Calculated properties

## monoclinic Al7 As3 In1 N5 (space group Pm)
GGA-PBEsol results
polycrystalline shear modulus in the Voigt-Reuss-Hill approximation: 47.61 GPa
Hill-averaged Young's modulus: 124.9 GPa
maximum zone-centre vibrational frequency of the computational cell: 708.6 cm-1
Hill-averaged Poisson ratio: 0.312
empirical Vickers hardness estimate: 7.189 GPa
longitudinal wave velocity of the polycrystalline aggregate: 6.458 km/s

## tetragonal Ba1 Ge2 Si1 Zn4 (space group P4/mmm)
SevenNet-l3i5 (machine-learned potential) results
polycrystalline shear modulus in the Voigt-Reuss-Hill approximation: 17.56 GPa
Hill-averaged Young's modulus: 47.28 GPa
elastic stiffness c11: 72.91 GPa
elastic stiffness c12: 38.09 GPa
elastic stiffness c13: 42.57 GPa
elastic stiffness c33: 68.56 GPa

## hexagonal Ag1 C2 Ga1 V4 (space group P$\bar{6}$m2)
PET-OMAD-S (machine-learned potential) results
polycrystalline shear modulus in the Voigt-Reuss-Hill approximation: 75.98 GPa
Hill-averaged Young's modulus: 197.6 GPa
elastic stiffness c11: 283.8 GPa
elastic stiffness c12: 109.3 GPa
elastic stiffness c13: 108.0 GPa
elastic stiffness c33: 267.2 GPa

## trigonal Ge3 S2 Te1 (space group P$\bar{3}$m1)
PET-MAD-S 1.6 (machine-learned potential) results
polycrystalline shear modulus in the Voigt-Reuss-Hill approximation: 38.30 GPa
Hill-averaged Young's modulus: 94.33 GPa
elastic stiffness c11: 108.8 GPa
elastic stiffness c12: 32.44 GPa
elastic stiffness c13: 40.06 GPa
elastic stiffness c33: 86.17 GPa

## tetragonal Ag1 Al1 O2 (space group I$\bar{4}$2d)
r2SCAN meta-GGA results
polycrystalline shear modulus in the Voigt-Reuss-Hill approximation: 27.70 GPa
Hill-averaged Young's modulus: 77.47 GPa
relative total energy (R$\bar{3}$m phase taken as zero): 86.94 meV atom⁻¹
Hill-averaged Poisson ratio: 0.399
longitudinal wave velocity of the polycrystalline aggregate: 5.479 km/s

## orthorhombic Ag2 S2 Si1 Te2 Zn1 (space group Fmm2)
MACE-MPA-0 (machine-learned potential) results
polycrystalline shear modulus in the Voigt-Reuss-Hill approximation: 11.64 GPa
Hill-averaged Young's modulus: 32.13 GPa
maximum zone-centre vibrational frequency of the computational cell: 403.1 cm-1
Hill-averaged Poisson ratio: 0.380
longitudinal wave velocity of the polycrystalline aggregate: 3.452 km/s
speed of sound (shear waves, polycrystal): 1.520 km/s

## monoclinic Cr2 In1 S3 Sc6 (space group C2/m)
MACE-MPA-0 (machine-learned potential) results
remark: not the ground state
polycrystalline shear modulus in the Voigt-Reuss-Hill approximation: 27.71 GPa
Hill-averaged Young's modulus: 72.27 GPa
Hill-averaged Poisson ratio: 0.304
longitudinal wave velocity of the polycrystalline aggregate: 4.968 km/s
speed of sound (shear waves, polycrystal): 2.636 km/s
Debye temperature (elastic): 321.6 K

## tetragonal Au2 Cu1 (space group I4/mmm)
PET-OMAD-S (machine-learned potential) results
polycrystalline shear modulus in the Voigt-Reuss-Hill approximation: 32.02 GPa
Hill-averaged Young's modulus: 89.93 GPa
Hill-averaged Poisson ratio: 0.404
longitudinal wave velocity of the polycrystalline aggregate: 3.450 km/s
speed of sound (shear waves, polycrystal): 1.383 km/s
Debye temperature (elastic): 188.6 K

## hexagonal Cu1 Na1 S1 (space group P$\bar{6}$m2)
PET-OMat-S (machine-learned potential) results
polycrystalline shear modulus in the Voigt-Reuss-Hill approximation: 26.51 GPa
Hill-averaged Young's modulus: 67.93 GPa
elastic stiffness c11: 139.4 GPa
elastic stiffness c12: 65.92 GPa
elastic stiffness c13: 9.41 GPa
elastic stiffness c33: 69.60 GPa

## tetragonal Cd1 Mg1 Te4 Zn2 (space group I$\bar{4}$)
PET-MAD-S 1.6 (machine-learned potential) results
polycrystalline shear modulus in the Voigt-Reuss-Hill approximation: 17.39 GPa
Hill-averaged Young's modulus: 45.82 GPa
maximum zone-centre vibrational frequency of the computational cell: 252.4 cm-1
ΔH$_{mix}$ relative to MgZnTe$_{2}$ (I$\bar{4}$2d) and CdZnTe$_{2}$ (I$\bar{4}$2d): -1.532 meV atom⁻¹
Hill-averaged Poisson ratio: 0.318
longitudinal wave velocity of the polycrystalline aggregate: 3.551 km/s

## monoclinic Al1 Fe4 Ga1 Pt4 (space group P2/m)
MACE-MPA-0 (machine-learned potential) results
polycrystalline shear modulus in the Voigt-Reuss-Hill approximation: 58.13 GPa
Hill-averaged Young's modulus: 157.6 GPa
maximum zone-centre vibrational frequency of the computational cell: 298.2 cm-1
ΔH$_{mix}$ relative to Fe$_{2}$Pt$_{2}$Al (C2/m) and Fe$_{2}$Pt$_{2}$Ga (C2/m): -0.572 meV atom⁻¹
Hill-averaged Poisson ratio: 0.356
longitudinal wave velocity of the polycrystalline aggregate: 4.468 km/s

## SrAuO2 (space group P4/mmm)
PET-OMAD-S (machine-learned potential) results
polycrystalline shear modulus in the Voigt-Reuss-Hill approximation: 44.95 GPa
Hill-averaged Young's modulus: 117.6 GPa
elastic stiffness c11: 258.2 GPa
elastic stiffness c12: 149.6 GPa
elastic stiffness c13: 32.53 GPa
elastic stiffness c33: 112.5 GPa

## orthorhombic Pt1 Ta1 (space group Pmma)
PET-OMAD-S (machine-learned potential) results
polycrystalline shear modulus in the Voigt-Reuss-Hill approximation: 109.0 GPa
Hill-averaged Young's modulus: 285.9 GPa
Hill-averaged Poisson ratio: 0.312
longitudinal wave velocity of the polycrystalline aggregate: 4.507 km/s
speed of sound (shear waves, polycrystal): 2.357 km/s
Debye temperature (elastic): 312.1 K

## PtZn3 (space group Pmm2)
PET-OMAD-S (machine-learned potential) results
polycrystalline shear modulus in the Voigt-Reuss-Hill approximation: 57.92 GPa
Hill-averaged Young's modulus: 153.2 GPa
Hill-averaged Poisson ratio: 0.323
longitudinal wave velocity of the polycrystalline aggregate: 4.350 km/s
speed of sound (shear waves, polycrystal): 2.224 km/s
Debye temperature (elastic): 308.8 K

## tetragonal Cu1 Ga1 Hg2 Se4 (space group I$\bar{4}$2m)
PET-OMat-S (machine-learned potential) results
polycrystalline shear modulus in the Voigt-Reuss-Hill approximation: 19.67 GPa
Hill-averaged Young's modulus: 52.16 GPa
elastic stiffness c11: 64.30 GPa
elastic stiffness c12: 40.89 GPa
elastic stiffness c13: 42.80 GPa
elastic stiffness c33: 68.61 GPa

## cubic Bi1 F6 Fr2 Rb1 (space group Fm$\bar{3}$m)
PET-MAD-S 1.6 (machine-learned potential) results
polycrystalline shear modulus in the Voigt-Reuss-Hill approximation: 9.59 GPa
Hill-averaged Young's modulus: 26.04 GPa
elastic stiffness c11: 65.55 GPa
elastic stiffness c12: 13.16 GPa
elastic stiffness c44: 4.12 GPa
Hill-averaged Poisson ratio: 0.358